Calculated properties

With HISS + one-dimensional multiphonon theory with HSE06 coupling, we obtain for the V_{Al}-Mg_{Al} complex in aluminum nitride (total magnetic moment 2 μB for q = +2 and 1 μB for q = +1, metastable configuration at q = +1) (remark: the same atoms are lower as another defect; one charge is never the lowest (negative U); from an extrapolated curve; such values missed their lab check badly, and real capture can be far faster) a hole capture cross-section σp at 300 K via direct multiphonon emission, defect charge q = +1 before capture of 2.3e-18 cm².
Calculations on O_{i} in RuTi (Pm-3m, No. 221) (at 1 bar O2, assuming no compound formation) with r2SCAN+rVV10 on rescaled r2SCAN geometries (remark: not checked against measurements; beyond the dilute limit, so only a formal value) yield a log10 of the oxygen solubility (atoms per host atom) at 100 °C of 17.5, a log10 of the oxygen solubility (atoms per host atom) at 400 °C of 7.8 and a log10 of the oxygen solubility (atoms per host atom) at 800 °C of 3.4.
Calculations on the reaction AlH(Cp)* → Al(Cp)* + H* on Al/Cu-terminated η2-CuAl(001) (axes b < c < a) with optB88-vdW//rev-vdW-DF2 (remark: the same calculation in rev-vdW-DF2 missed its lab check) yield an activation energy from the adsorbed reactant of 0.44 eV.
Calculations on an O vacancy with added 2 H near the interface of SiO2 on Si(001) (model 3) (0.3 Å into the Si from interface 1) with HSE06 (remark: one site in one model) yield a total spin moment in charge state 0 of 0.00 μB.
Calculations on the surface reaction CH3OH* → CH3* + OH* on Ru(10-15) precovered with 1.8 (EtCp)/nm² (surface cell area 1.69 nm²) with harmonic transition-state theory on r2SCAN+rVV10//rev-vdW-DF2 (remark: the same calculation in rev-vdW-DF2 missed its lab check on clean surfaces' barriers; only an estimate, as no saddle converged) yield a log10 of the rate constant of the forward reaction in s⁻¹ at 200 °C of 8.2, a log10 of the rate constant of the forward reaction in s⁻¹ at 300 °C of 9.0, a log10 of the rate constant of the forward reaction in s⁻¹ at 400 °C of 9.6 and a lg(k_rev/s⁻¹) at 300 °C, site-normalised, unit coverages of -5.4.
Calculations on an N atom (in C8H24N4Ta; bonded to 2 C and Ta; N-C 1.45 to 1.46 Å, N-Ta 2.04 Å) of the adsorbed product of the step Ta(NMe2)5 → Ta(NMe2)4* + NMe2* on adsorbate-free Ge(100) with buckled Ge-Ge dimers in a p(2×2) arrangement (0.78 nm⁻² coverage) with r2SCAN ΔSCF on r2SCAN+rVV10 geometries (remark: its lab check passed, but had no case like this; the product may have lower forms) yield a N 1s core ionization energy (relative to the vacuum level of the surface with no adsorbate, calibrated using one experimental peak) of 403.28 eV.
Calculations on the gas-phase protonolysis TS for WO2Cl2 + HBr → WO2BrCl + HCl (on the singlet potential energy surface) with ωB97X-D3(BJ) yield an absolute value of the imaginary frequency of 488 cm⁻¹ and a Hirshfeld charge of the first reactant fragment of -0.11 e.
With HSE06 ΔSCF on r2SCAN+rVV10 geometries, we obtain for a surface F atom (bonded to 2 Hf, and to Zr of the adsorbate; 0.4 Å below the adsorbate-free surface's top heavy atom; F-Hf 2.05 to 2.57 Å, F-adsorbate Zr 2.50 Å) beside intact adsorbed Zr(NMe2)4 on fluorinated m-HfO2(-111) at a coverage of 18.3 F atoms nm⁻² (0.76 nm⁻² coverage) (remark: its lab check passed, but had no case like this; the surface is metastable, as it has a lower form; a bond of the surface opens) a F 1s core ionization energy (relative to the vacuum level of the surface with no adsorbate, calibrated using one experimental peak) of 692.38 eV.